Computed values

Task: estimate the r²SCAN+rVV10 result for C₁₆H₂₂Ce₂O₁₄P₄ (No. 2).
Answer: average Ce Bader charge 2.29 e, average H Bader charge 0.22 e, average C Bader charge -0.19 e, average P Bader charge 3.65 e and average O Bader charge -1.49 e

Task: estimate the r2SCAN meta-GGA result for La₂YAu (No. 44).
Answer: average La Bader charge 0.65 e, average Y Bader charge 0.77 e and average Au Bader charge -2.06 e

Task: estimate the r²SCAN+rVV10 result for C₁₃H₁₄N₆O₃ (No. 2).
Answer: average C Bader charge 0.28 e, average H Bader charge 0.05 e, average O Bader charge -1.18 e and average N Bader charge -0.13 e

Q: What does r²SCAN+rVV10 give for BaAg₃Sb₂ (No. 12)?
A: The average Ba Bader charge is 1.30 e, the average Ag Bader charge is -0.08 e and the average Sb Bader charge is -0.53 e.